First-principles data

Within GGA-PBEsol, Hf4AlB2Te (P-6m2) is found to have a volume of 17.8 Å³/atom.